compound; symmetry; system; functional; remark; result; expt.
hcp rhodium metal; -; -; RPBE; -; density of states N(E) averaged over approximately EF ± 0.4 eV 1.736 states/eV per atom; -
monoclinic ordered Sn₀.₅Ge₀.₅O₂ (010); P2₁/c; d_slab = 9.4 Å; rigid-ion Morse (force field); -; surface energy γ 2.09 J/m²; -
monoclinic SnGeSiN₄ (010); P2₁/m; d_slab = 7.8 Å; HSE06@PBE; -; electron affinity 5.17 eV; -
monoclinic Sn₃S₅Se; Cm; two-dimensional (2D) nanosheet, 2 monolayers; LDA; doubtful; electron affinity 5.31 eV; -
anatase titania; I4₁/amd; -; GGA-PBE; -; "unit-cell parameter a 3.799 angstrom; c-axis lattice parameter 9.700 angstrom; ρ_calc 3.789 g cm⁻³; average nearest-neighbor distance ⟨dNN⟩ 1.946 angstrom; average distance between Ti and its 6 nearest neighbours 1.965 angstrom"; a = 3.785, c = 9.514 Å (anatase), density 3.893 g/cm³ (anatase, 298 K, X-ray diffraction)
cubic barium fluoride (111); -; d_slab = 14.4 Å; HSE06@PBE; -; ionisation energy 9.00 eV; -
triclinic Cd₁₀Hg₂SeSTe₁₀; P1; -; GGA-PBEsol; -; mean atomic volume 33.0 Å³ per atom; -
rhombohedral TiSn₃S₈; R3̄m; -; B3LYP; -; "calculated width of the largest electronic gap close to EF 1.796 eV; calculated occupied-unoccupied gap 1.796 eV"; -
Pt2Pd2GeSi; Pmmm; neutral Pt-on-Si antisite, 24-atom cell, from the pure elements; r²SCAN; -; formation energy E_f 3.17 eV; -
orthorhombic TiSnS₄ (110); Imma; d_slab = 12.5 Å; PET-OMAD-S (machine-learned potential); -; surface energy γ 0.37 J/m²; -
ferroelectric LiNbO3; R3c; (11-20) surface, 10.3 Å film; GGA-PBE; -; calculated E_gap 3.06 eV; bulk LiNbO3 (R3c): band gap 4.19 eV (ultraviolet reflectivity)
CuPt-ordered Ga₀.₅Al₀.₅As; -; substitutional germanium impurity at the arsenic site (Ge_As) (next to 1 Al and 3 Ga), sublattice concentration 1/14; GGA-PBEsol; -; substitution energy 1.43 eV; -
monoclinic Sc₃InO₆; Pc; -; MACE-MPA-0 (machine-learned potential); -; formation enthalpy -3.14 eV per atom; -
tetragonal ordered Al₀.₅Ga₀.₅P; P4̄m2; neutral aluminum-on-gallium antisite (Al_Ga) (site 1 of 2), supercell of 24 atoms; GGA-PBE; -; "average outward movement of the atoms coordinating the defect site -0.005 angstrom; maximum atomic displacement in the host lattice 0.005 angstrom"; -
monoclinic GeSi₂N₄ (100); P2₁/m; d_slab = 13.5 Å; GGA-PBEsol; -; "average nearest-neighbor distance ⟨dNN⟩ 1.736 angstrom; geometric slab thickness excluding atomic radii 12.92 angstrom; shortest interatomic distance d_min 1.639 angstrom"; -
Pt2Ru3; I4/mmm; Pd substituting for Pt, under -0.8% of biaxial strain in the (001) plane, 25% Pd; GGA-PBE; -; density of states N(E) averaged over approximately EF ± 0.4 eV 1.130 states/eV per atom; -